First-principles data

r²SCAN gives SrGaGe in P63/mmc a compression modulus of 51 GPa.
r²SCAN predicts that BaO6Sr5 in C2/m, #12 has a compression modulus of 89 GPa.
derived from the RPA on the spins' coupling (on r2SCAN+U's orbitals) gives β-Mn2O7V2 (remark: too small to rank the orders) a RPA energy of the ferromagnetic state relative to the most stable antiparallel order of 1 meV per magnetic atom.
r2SCAN+rVV10 gives the (0001) surface plane of Pd2Te3 in R-3m, #166 an electron work function of 4.87 eV.
r²SCAN predicts that Co8MgSc3 in R3m, #160 has a net magnetization of 0.83 μ_B/atom.
r²SCAN predicts that ErHf2Sn in Cmcm, #63 has an average volume per atom of 24.8 Å³/atom.
r²SCAN gives Sr2CaUO6 in P21/c a formation energy of -3.39 eV per atom.
AFQMC on cohesion (with the RPA's size correction) gives Al2B2BaO7 in R32, #155 an atomisation energy per atom calculated with AFQMC of 6.46 eV per atom and a correlation share of E_coh of 27 %.
r2SCAN+rVV10 predicts that CaCdTe2 in I-42d, #122 has a formation energy of -1.03 eV per atom.
r²SCAN gives AlPtTi in P63/mmc, #194 a maximum local magnetic moment of 0.40 μ_B, a magnetization of 0.00 T, an absolute DOS spin polarization at EF of 0.00 % and an energy gain of the FM state over the most stable alternative spin configuration of -5 meV per magnetic atom.
r²SCAN gives Ag3F12Mg4 in Im-3, #204 a formation energy of -2.88 eV per atom.
rev-vdW-DF2 predicts that PtTe2Th in P3m1, #156 has a density ρ of 9.01 g/cm³ and a decomposition energy ΔEd (compound minus competing phases) of 114 meV atom⁻¹.